- Ti3CoPd2 [P4/mmm], neutral Pd vacancy, 24-atom cell: AM05 (remark: doubtful) total spin magnetic moment of the cell 0.364 Bohr magnetons
- Hf2Mo3Si4 (1 0 0) [P21/c], film thickness 12.5 Å: HISS electronic density of states near the Fermi level (within about 0.2 eV) 0.368 states/eV per atom
- HInK [R-3m], neutral Kr interstitial, supercell size: 24 atoms, reference: pure elements: DFT-HSE06 (remark: doubtful: it includes the strain energy of another functional's geometry) ΔEf 0.5 eV
- MgCdTe2 [C2/m], neutral Mg-on-Cd antisite, 48-atom cell, from the pure elements: DFT-PBEsol ΔEf -1.1 eV
- CrMo4W4 (0 1 0) [Fmmm], film thickness 4.7 Å: DFT-PBEsol work function 4.3 eV
- Ga2In2S3Te3 [Cm]: rev-vdW-DF2 (remark: doubtful) k at 193 nm 2.191
- HgMgS4Se4Zn6 [Fmm2]: DFT-HSE06 average distance between Mg and its 4 nearest neighbours 2.498 angstrom
- Sr2NiSi3 [Pmm2], Cu substituting for Ni, 1 in 4: DFT-PBEsol substitutional energy 0.3 eV
- Ga3In3Se5Te [P3m1], neutral In antisite on the Ga site (site 1 of 3), supercell size: 48 atoms, reference: pure elements: PBEsol+D3 (remark: doubtful: it includes the strain energy of another functional's geometry) ΔEf 0.2 eV
- Ge4La2Pd3Ti [P-4m2], neutral Pd antisite on the Ge site (site 1 of 3), supercell size: 30 atoms, reference: pure elements: DFT-PBEsol ΔEf 0.7 eV
- IrCo4Ag3 [P3m1], (11-20) surface, 5.3 Å film: DFT-HSE06 total magnetic moment per atom 1.1 μ_B/atom
- Ni2Ge [P63/mmc], Zn substituting for Ge, 1 in 12: DFT-PBEsol electronic density of states near the Fermi level (within about 0.4 eV) 0.572 states/eV per atom
- Pt2S3Se3Ti [Cm], neutral Se antisite on the Pt site (next to 3 S and 3 Se), supercell size: 27 atoms, reference: pure elements: rSCAN (remark: doubtful: it includes the strain energy of another functional's geometry) ΔEf 2.1 eV
- Hg8Zn4Se6TeS5 [Cm]: PET-MAD-S 1.6 (machine-learned potential) Voigt–Reuss–Hill shear modulus 16.87 GPa, Young's modulus E in the Hill approximation 45.65 GPa, ω_max(Γ) of the simulation cell 277.8 1/cm, E_mix (ref. Hg4Zn2Se3Te3 and Hg4Zn2Se3S3, both P3m1) 5.056 meV per atom, Poisson's ratio (Voigt–Reuss–Hill average) 0.353, longitudinal acoustic velocity (polycrystalline average) 3.274 km s⁻¹
- IrMo2Rh5 [Amm2], neutral Rh vacancy (site 3 of 3), calculated in a cell of 32 atoms: SOGGA electronic density of states near the Fermi level (within about 0.4 eV) 0.776 states/eV per atom
- Ba3Bi2S8 [P-3m1]: DFT-r2SCAN effective mass of electrons 0.26 m_0